{"formula": "YLiSiSe4", "sg": "P2_1, No. 4", "xc": "r2SCAN+rVV10", "crystal density [g/cc]": 4.26, "ΔE vs. competing phases [meV per atom]": 23, "E_coh [eV/atom]": 4.40}
{"formula": "CsNaCrF6", "sg": "F-43m", "xc": "r2SCAN+U", "crystal density [g/cc]": 3.49, "ΔE vs. competing phases [meV per atom]": 45}
{"formula": "copper nickel cobalt oxide CuNiCo3O8", "sg": "Cm, No. 8", "xc": "r2SCAN+U", "crystal density [g/cc]": 5.57, "ΔE vs. competing phases [meV per atom]": 101}
{"formula": "CoSbTe", "sg": "Pmn2_1, No. 31", "xc": "r2SCAN+rVV10", "crystal density [g/cc]": 8.26, "ΔE vs. competing phases [meV per atom]": -41, "E_coh [eV/atom]": 3.63, "DOS at E_F [per eV per atom]": 0.23, "expt.": "CoSbTe (marcasite type, Pnnm): density = 8.11 g/cm³ (298 K, X-ray density)"}